Calculated properties

According to r2SCAN, substitutional F at the O site in low-density amorphous InGaZnO₄ (ρ = 4.75 g/cm³) (charge +1, as a fluoride ion, with F bonded to Ga at 1.90 Å, Zn at 2.10 Å, Zn at 2.21 Å) (remark: a learned potential made the glass) has a maximum harmonic wavenumber ν̃_max of the defect atoms, host held fixed of 426 cm-1 and a Bader charge on that F atom of -0.79 e.